formula, space group, system, functional, remark, result
gaseous Ru(CO)2(PH3), -, name: dicarbonyl(phosphine)ruthenium, ωB97X-D3(BJ), -, zero-point vibrational energy 1.208 eV
gas-phase silylation Rh(hfac)(CO)2 + SiH4 → Rh(SiH3)(CO)2 + Hhfac, -, "Hhfac: hexafluoroacetylacetone (enol), hfac: hexafluoroacetylacetonate", ωB97X-D3(BJ), -, ΔS_rxn at 298 K and 1 bar 64.5 J/(mol K); ΔZPE_rxn 7.5 kJ/mol
bare W(110), -, "reaction [C4H7O]* + Ru(tmm)(CO)3 → [C4H7O]Ru(tmm)(CO)2* + CO (Ru(tmm)(CO)3 = tricarbonyl(trimethylenemethane)ruthenium) at a full inhibitor layer of butanal (bound by butanal → C4H7O* + ½ H2; 4.0 per nm²), less one molecule per cell,, 1.48 nm² cell, gas at 10 Pa", transition-state theory on optB88-vdW//r2SCAN+rVV10, "not checked against measurements; from a constrained structure, not a true saddle; with estimated vibrations", "log10 of the first-order rate constant for reaction of the adsorbed species, in s⁻¹, at 250 °C 3.9"
amorphous Al2O3 with 7.2 OH/nm², -, "Mo(CO)6 adsorbed on a full inhibitor layer of iodoethane (bound by EtI + H* → C2H5* + HI; 4.5 per nm²), lateral cell area: 1.11 nm²", transition-state theory on rev-vdW-DF2//r2SCAN+rVV10, not checked against measurements; one patch of a glass that a learned potential made; the slab has a lower form; with estimated vibrations, Arrhenius parameter Ea of molecular desorption at 250 °C 0.38 eV; decadic logarithm of the molecular desorption rate constant in s⁻¹ at 150 °C 11.9; decadic logarithm of the molecular desorption rate constant in s⁻¹ at 250 °C 12.8
a-InGaZnO4 (cooling rate 270 K/ps), -, "Zn atom (bonded to 3 O and 1 H; to 4 O without the defect; 1.76 Å from the defect) at an O vacancy holding one H (charge -1; as H on metal; the missing O was bonded to 1 In, 1 Ga and 2 Zn; nearest metals Zn at 1.8 Å, In at 2.0 Å, Ga at 2.2 Å, Zn at 2.3 Å and In at 3.4 Å)", LAK on r2SCAN geometries, "such values missed their lab check; a learned potential made the glass; it may ionize in a larger cell; metals trap two of the electrons, and in HSE06 such forms are almost never as stable as charge +1; includes a lasting rearrangement of the glass", QCC C_Q for Zn-67 18.8 MHz
ferroelectric orthorhombic (Pca2_1) Hf0.5Zr0.5O2(111) sandwiched between short-circuited Rh(111) electrodes, -, "cation-ordered monodomain film of 8 cation layers, fcc Rh electrodes strained to the film lattice, sharp interfaces, P relative to cubic fluorite, layer index increasing along P", r2SCAN+rVV10, not checked against measurements, layer-averaged cation Bader charge (cation layer 1) 2.59 e; layer-averaged cation Bader charge (cation layer 2) 2.67 e; layer-averaged cation Bader charge (cation layer 3) 2.67 e; layer-averaged cation Bader charge (cation layer 4) 2.67 e; layer-averaged cation Bader charge (cation layer 5) 2.67 e; layer-averaged cation Bader charge (cation layer 6) 2.67 e
reaction Ti(CH3NCH2)* → Ti* + CH3NCH2* on N/Ti-terminated TiN(100), -, -, r2SCAN+rVV10//rev-vdW-DF2, the same calculation in rev-vdW-DF2 missed its lab check, activation barrier relative to the adsorbed reactant 1.91 eV
orthorhombic Pd2Ta, Immm, -, LAK, not checked against measurements, Sharvin conductance per unit area through the (111) plane 0.873 ×10¹⁵ S/m²; average Sharvin conductance per unit area over all plane orientations 0.777 ×10¹⁵ S/m²
molybdenum disilicide (MoSi2), -, "crystal surface cut parallel to the (1 1 -1) plane, C11b structure, unreconstructed, vicinal to (110), lowest-energy edge termination in PBEsol at midway chemical potentials, whose least coordinated atom is Si with 5 neighbours, with 1 more Si atom per period than the crystal and its terraces would have", r2SCAN+rVV10 on rescaled PBEsol geometries, not checked against measurements, surface formation energy (chemical potentials midway between the pure elements' limits) 2.58 J m-2
reaction ring-C6* → chain-C6* on Si-terminated PtSi(011) (axes b < a < c), -, "chain-C6: a chain of bare carbon atoms, ring-C6: a ring of bare carbon atoms", rev-vdW-DF2, this method missed its lab check; the surface itself rearranges, activation barrier relative to the adsorbed reactant 0.42 eV
SiH2CH3 dissociation into CH3 and SiH2 on the Si-terminated (011) surface of MnP-type RhSi (lattice axes b < a < c), -, -, harmonic transition-state theory on RPBE//rev-vdW-DF2, -, log₁₀ of the forward rate constant kf (s⁻¹) at 200 °C 4.0; log₁₀ of the forward rate constant kf (s⁻¹) at 300 °C 5.5; log₁₀ of the forward rate constant kf (s⁻¹) at 400 °C 6.6; log10 of the backward rate constant in site⁻¹ s⁻¹ at 300 °C and unit coverages 4.0
nitrided GeO2 on Ge(001), -, model's only Ge atom bonded to three O and one Ge in the Ge in a stack, PBEsol on HSE06 geometries, atoms' shifts narrowly missed their lab check; one small model of the interface, initial-state Ge 2p binding-energy shift (relative to the mean line inside the Ge) 0.15 eV
B2 AuZn, Pm-3m, r2SCAN structure, r²SCAN, the lattice has imaginary phonons at 295 K in one or more functionals, Fermi velocity averaged over the Fermi surface 15.8 ×10⁵ m/s
hydroxylated monoclinic ZrO2 (-111) surface with a bridging OH density of 4.5 nm⁻², -, "reaction C4H12NSi* + H2 → C4H13NSi + H* at a full inhibitor layer of bis(dimethylamino)dimethylsilane (bound by SiMe2(NMe2)2 + H* → SiC4H12N* + C2H7N; 2.3 per nm²), lateral cell area: 1.33 nm²", rev-vdW-DF2//r2SCAN+rVV10, r2SCAN+rVV10 missed its lab check on layers' densities and losses; a higher saddle may lie on the way, activation barrier from the adsorbed state 1.81 eV; saddle-point energy relative to the isolated reactants 1.73 eV
4H-silicon carbide, -, "Zr incorporated on the C sublattice, 4H, C k site, +2 charge state, off-center Zr", PBEsol, "from a small supercell, whose images affect the defect strongly", "zirconium–silicon separation (3rd closest Si atom neighbouring Zr or its initial position) 2.50 angstrom; radial force constant for the 3rd shortest Zr–Si contact (counting Si atoms neighbouring Zr or its unrelaxed site) 11.2 eV/Å²; length of each of the 2nd through 3rd shortest Zr–C contacts, counting neighbors of Zr and of its unrelaxed position 2.57 angstrom; Zr–C bond-stretching force constant k (2nd–3rd closest C among the neighbours of Zr and of its original site) 2.3 eV/Å²; interatomic distance between Zr and the 4th nearest of the silicon atoms neighboring it or its starting position 2.65 angstrom; stretching constant k(Zr–Si) for the 4th nearest Si among atoms neighboring Zr or its starting site 6.7 eV/Å²"
decomposition of adsorbed IrCl to Ir and Cl adatoms on Ir(111) precovered with 16.5 × 10¹⁴ Si atoms/cm², -, simulation cell of 1.03 nm² in the surface plane, rev-vdW-DF2, "this method missed its lab check on clean surfaces' barriers; the surface itself rearranges; the layer rearranges into a lower form than its reference; an adsorbed state may be short-lived; the layer has a lower arrangement that the search missed; the saddle has no imaginary mode on a rigid slab; counts from the reactant's rearranged layer; the top may be too high, as its layer is in a higher form than the reactant's; the layer is metastable", activation barrier relative to the adsorbed reactant 0.43 eV
reactant complex of the gas-phase ligand exchange SiH3N(CH3)2 + Al(N(CH3)2)3 → SiH2(N(CH3)2)2 + AlH(N(CH3)2)2, -, spin multiplicity 1, PW6B95-D3(BJ)//ωB97X-D3(BJ), not checked against measurements, H − H(separated reactants) at 298 K -86.1 kJ/mol
pseudomorphic Ag on single-layer MoS2, -, -, r2SCAN+rVV10, -, biaxial coherency strain relative to the film's own unstrained face-centered cubic (111) plane (positive in tension) 10.0 %
star-C4 adsorbed on Mo(110), -, star-C4: three bare carbon atoms around a fourth, rev-vdW-DF2, -, "d(C_ads–Mo_surf), shortest 2.08 angstrom; length of the longest C-C bond within the adsorbed species 1.51 angstrom"
non-crystalline Si3N4 with 4.3 surface NH2 and 4.3 surface NH per square nanometer, -, "reaction [C5H9O2]* + MoO2Cl2 → Cl* + [C5H9O2]MoO2Cl at a full inhibitor layer of pivalic acid (bound by tBuCOOH + NH2* → C5H9O2* + NH3; 3.4 per nm²), lateral cell area: 1.16 nm²", HSE06-D3(BJ)//r2SCAN+rVV10, not checked against measurements; a higher saddle may lie on the way; an unconfirmed saddle; its edge-sharing tetrahedra may be unusually reactive; one patch of a glass that a learned potential made; the slab has a lower form, saddle-point energy relative to the isolated reactants 1.89 eV; activation barrier from the adsorbed state 2.29 eV
polar Pca2₁ Hf0.5Zr0.5O2 containing Ca on 6.25% of cation sites together with compensating O-site vacancies on 3.12% of O sites, -, "(111)-oriented film at +2% biaxial strain, single Hf15Zr15Ca2O62 special quasirandom structure", HSE06 on r2SCAN+rVV10 geometries, not checked against measurements, calculated band gap (counting any defect levels) 5.14 eV
monoclinic hafnium oxide, P21/c, "F in an interstitial position next to H in an interstitial position, charge -1, spin 1/2, about C1 symmetry, nucleus: Hf with 7 O at 2.08 to 2.27 Å and 1 H at 2.42 Å, with the most spin", HSE06, this charge is never the stable one, Voronoi spin population of the atom 0.328 electrons; s-orbital spin population in the atom's PAW sphere 0.002 electrons; integrated p spin density inside the atomic PAW sphere 0.003 electrons; d contribution to the site's PAW-sphere spin magnetisation 0.295 electrons
gaseous AlCl2(NCO), -, name: dichloro(isocyanato)aluminium, ωB97M-V//ωB97X-D3(BJ), -, N 2p character of the orbital vacated on vertical ionization 48 %; O 2p character of the orbital vacated on vertical ionization 29 %; Cl 3p character of the orbital vacated on vertical ionization 21 %; RMS radius of the orbital vacated by vertical ionization 2.2 angstrom
the reaction HF* → F* + H* on Co/Si-terminated CoSi(100), -, -, r2SCAN+rVV10//rev-vdW-DF2, the same calculation in rev-vdW-DF2 missed its lab check; the slab's lower magnetic state isn't used, activation barrier relative to the adsorbed reactant 0.55 eV; transition-state energy relative to the gas-phase reactant 0.15 eV
cubic silicon (Si), Fd-3m, "under equibiaxial tensile strain in the (100) plane, relaxed along the normal", r²SCAN, -, ΔV/V0 at 0.8% biaxial strain 1.0 %; ΔV/V0 at 2% biaxial strain 2.5 %; ΔV/V0 at 4% biaxial strain 5.0 %; ΔV/V0 at 6% biaxial strain 7.3 %; ΔV/V0 at 8% biaxial strain 9.5 %; ΔV/V0 at 10% biaxial strain 11.2 %
the gas-phase dissociative electron attachment e⁻ + GaF → Ga⁻ + F, -, -, B2GP-PLYP-D3(BJ)//ωB97X-D3(BJ), not checked against measurements; an atom's spin-orbit lowering may be too small, thermochemical threshold at 0 K 5.81 eV
gaseous GeF2(OH), -, name: difluoro(hydroxo)germanium, ωB97M-V//ωB97X-D3(BJ), -, weight of Ge-centered 4s orbitals in the relaxed anion's excess-electron orbital 36 %; weight of Ge-centered 4p orbitals in the relaxed anion's excess-electron orbital 27 %; weight of F-centered 2p orbitals in the relaxed anion's excess-electron orbital 19 %; weight of O-centered 2p orbitals in the relaxed anion's excess-electron orbital 11 %; √⟨r²⟩ of the excess-electron orbital at the anion's equilibrium structure 1.7 angstrom
polar orthorhombic ZrO2 (space group 29) with a cation-site Sn fraction of 6.25%, -, "zero stress, one Zr30Sn2O64 SQS supercell, best unconstrained minimum-energy path found for switching 32 f.u.", r2SCAN+rVV10, not checked against measurements; the saddle is unconfirmed, ΔEsw (switching barrier) 34.4 meV per formula unit
In-Zn-O in the amorphous phase (In:Zn at. ratio 5:1), -, "In atom (bonded to 6 O; 3.79 Å from the defect) at an O vacancy holding two H (charge 0; as two H on metals; the missing O was bonded to 3 In; nearest metals In at 2.0 Å, In at 2.1 Å, In at 2.3 Å, In at 2.8 Å and In at 3.3 Å)", r²SCAN, "such values missed their lab check, which had only other elements; a learned potential made the glass", ¹¹⁵In C_Q 210 MHz; electric field gradient asymmetry parameter 0.87
pair of neutral In and Tl atoms in vacuum, -, "collision treated classically, repulsive wall only, lowest state found, as a function of relative translational energy", scalar-relativistic MP2, not checked against measurements, diffusion cross section at 100 eV 5.86 Å²; diffusion cross section at 300 eV 3.89 Å²
In-Zn-O in the amorphous phase (In:Zn at. ratio 1:1), -, "In atom (bonded to 6 O at 2.13 to 2.37 Å), defect-free quenched configuration #3", LAK on r2SCAN geometries, "such values missed their lab check, which had only other elements; a learned potential made the glass", ¹¹⁵In C_Q 218 MHz
gas-phase dissociative ionization e⁻ + SiMe3(dmp) → SiMe3 + dmp⁺ (rearranged) + 2 e⁻, -, dmp: 3-dimethylaminopropyl, ωB97M-V//ωB97X-D3(BJ), not checked against measurements, thermochemical threshold at 0 K 8.83 eV